Simulation summary

rev-vdW-DF2 gives adsorbed NH3 on the Al/Cu-terminated (001) facet of the η2 phase of CuAl (lattice parameters a > c > b) a shortest N-Al distance (adsorbate N, surface Al) of 2.05 Å and an internal N-H bond length of the adsorbate of 1.03 Å.